HSE06+SOC run on Bi4GeSe7 (P-3m1) finished: undoped carriers of each sign (300 K) = 2.2e+16 per cm³, undoped carriers of each sign (600 K) = 9.6e+17 per cm³, undoped carriers of each sign (900 K) = 6.1e+18 per cm³
r²SCAN+rVV10 run on BaHBr (P4/nmm), at 300 K finished: lattice thermal conductivity = 3.5 W/(m K), isotopically pure lattice thermal conductivity = 3.6 W/(m K), lattice thermal conductivity in 100 nm grains = 2.8 W/(m K), lattice thermal diffusivity = 2.8 mm²/s, isochoric heat capacity = 1.28 MJ/(m³ K), heat capacity weighted anharmonic linewidth percent of frequency = 2.1